{"formula": "hawleyite (CdS)", "case": "Co replacing Cd (Co_Cd)", "xc": "DFT-HSE06", "shortest Co–S separation, defect charge 0 [Å]": 2.38, "off-center displacement of Co (charge state 0) [Å]": 0.02}